Simulation summary

crystal, case, method, remark, (0/2+) CTL below the CBM [eV], "+2/0 defect level depth below the conduction band edge (positive = below EC), after any hop to a lower-energy site in each charge state [eV]"
O vacancy in amorphous In2O3 (in cells of 150 atoms), avg. over sites, r2SCAN, "a learned potential made the glass; not checked against measurements; the RPA puts such levels lower in energy; leaves out sites that trap nothing, so probably too deep for the whole film; some of its traps are shallow in r2SCAN, and may ionise in a larger cell", -1.14, -1.25